Simulation summary

monoclinic Cr23 O72 Os1 (space group Pm, monoclinic) by r2SCAN+rVV10 (remark: the magnetic order is undecided) -> maximum magnetic moment on an individual atom 0.41 Bohr magnetons, saturation magnetization 0.02 T
monoclinic Al1 Cu1 S4 Zn2 (space group Pc, monoclinic) by DFT (r2SCAN) -> magnetic moment 0.00 μB/atom
tetragonal B2 Ir1 Li2 (space group P4/mbm, tetragonal) by DFT (r2SCAN) -> heat of formation 0.01 eV per atom
monoclinic Ag2 Cd1 S3 Si1 Te1 (space group Cm, monoclinic) by r2SCAN+rVV10 -> theoretical density 5.07 g/cm3, formation energy with respect to competing phases 77 meV per atom, atomization energy per atom 3.45 eV per atom
trigonal Hf5 Te6 (space group P-3m1, trigonal) by r2SCAN+rVV10 -> computed E_gap 0.00 eV
tetragonal As4 Be1 Ga2 Ge1 (space group I-42m, tetragonal) by DFT (r2SCAN) -> heat of formation -0.34 eV per atom
hexagonal Cl8 In2 Mn3 (space group P63/mmc, hexagonal) by hybrid DFT (HSE06) -> computed E_gap 3.62 eV
Si6C6H7 (space group Cm) by DD-r2SCANH -> energy by which the lowest direct gap exceeds the band gap with the DD-r2SCANH functional 0.00 eV
Y6Hf12Ga4N9 (space group C2/m) by DFT (PBEsol) -> magnetic moment 0.00 μB/atom
rhombohedral ordered InTe0.5S0.5 (space group R3m, rhombohedral) by DFT (r2SCAN) -> mean atomic volume 32.3 Å3/atom
trigonal Hf2 Li1 Se6 Zr1 (0001) (space group P-31m, trigonal), slab: large by the study of adsorption in BEEF-vdW (on RPBE's structures) -> σ_BEEF-vdW(ΔE_ads(O)) 0.41 eV
hexagonal Cs1 Pt1 Rb1 (11-22) (space group P63/mmc, hexagonal) by r2SCAN+rVV10 (remark: perhaps lowered by a distortion) -> surface formation energy 0.34 J m-2
orthorhombic La1 Ni2 Zn3 (space group Pnma, orthorhombic) by DFT (r2SCAN) -> magnetic moment 0.00 μB/atom
tetragonal Ag1 Au1 Ta1 (space group P4/nmm, tetragonal) by DFT (r2SCAN) -> mean atomic volume 17.6 Å3/atom
monoclinic Ag1 In1 Te3 Zn1 (space group Cm, monoclinic) by HSE06 with spin-orbit coupling -> computed E_gap 0.85 eV
trigonal Hg4 N10 Zr11 (space group P-3m1, trigonal) by DFT (PBEsol) -> heat of formation -1.58 eV per atom
trigonal As4 Ga4 Te1 Zn1 (0001) (space group P-3m1, trigonal) by r2SCAN+rVV10 -> electron work function 6.08 eV
tetragonal F4 Ge7 Se12 (space group P-4, tetragonal) by r2SCAN+rVV10 -> heat of formation -0.78 eV per atom
orthorhombic Ge1 Hf3 Si5 (space group F222, orthorhombic) by DFT (r2SCAN) -> B0 138 GPa
hexagonal Au4 Ba1 Pt1 (30-31) (space group P-6m2, hexagonal) by DFT (r2SCAN) -> surface formation energy 0.93 J m-2
orthorhombic Ca1 I4 In2 (space group Pnma, orthorhombic) by the study of doping limits (r2SCAN, against HSE06's band edges) -> p-type doping limit above the VBM 0.43 eV, n-type dopability limit below the conduction-band minimum (CBM) 1.29 eV, minimum of the electron and hole doping limits 0.43 eV
cubic C8 Si7 Ti1 (space group F-43m, cubic) by r2SCAN+rVV10 -> G-modulus 159 GPa, Young's modulus (Y) 383 GPa
Fe2Pd (space group Fd-3m) by DFT (r2SCAN) -> mean atomic volume 13.1 Å3/atom
orthorhombic barium monogermanide (space group Cmcm, orthorhombic) by DFT (r2SCAN) -> theoretical density 5.27 g/cm3, formation energy with respect to competing phases -30 meV per atom, atomization energy per atom 3.68 eV per atom, total density of states (TDOS) at EF 0.23 per eV per atom
tetragonal Na1 S4 Si1 Sr4 (space group P-42m, tetragonal) by DFT (r2SCAN) -> heat of formation -1.95 eV per atom
Ge6O11(TeO3) (space group P21) by r2SCAN+rVV10 -> theoretical density 6.11 g/cm3, atomization energy per atom 4.92 eV per atom
orthorhombic B1 Fe2 Mn1 (101) (space group Pnma, orthorhombic) by DFT (r2SCAN) -> surface formation energy 2.51 J m-2
Ag2MgSiSe3S (space group Cm) by r2SCAN+rVV10 -> mean atomic volume 23.9 Å3/atom
orthorhombic silicon monoselenide (space group Cmc21, orthorhombic) by vdW-DF-cx -> mean atomic volume 23.9 Å3/atom
rhombohedral C2 Mo1 Ti1 (space group R3m, rhombohedral) by DFT (r2SCAN) -> magnetic moment 0.00 μB/atom
ReAuAlSi (space group P4/nmm) by DFT (r2SCAN) -> theoretical density 12.63 g/cm3, formation energy with respect to competing phases -32 meV per atom, atomization energy per atom 5.24 eV per atom, total density of states (TDOS) at EF 0.15 per eV per atom
rhombohedral Ga1 Ge1 Ir1 Pt1 Ta2 (space group R3m, rhombohedral) by DFT (r2SCAN) -> B0 204 GPa